Calculated properties

1. W2Mo2Te5Se3, sheet: DFT-PBEsol mixing energy relative to isostructural WMoTe4 and WMoSe4 sheets 10.77 meV per atom
2. ordered W0.5Mo0.5TeSe, sheet: vdW-DF-cx (remark: doubtful: it includes the strain energy of another functional's geometry) mixing energy relative to isostructural WMoTe4 and WMoSe4 sheets 10.73 meV per atom
3. ordered W0.5Mo0.5Te0.5Se1.5, sheet: Stillinger-Weber (force field) mixing energy relative to isostructural WMoTe4 and WMoSe4 sheets 41.55 meV per atom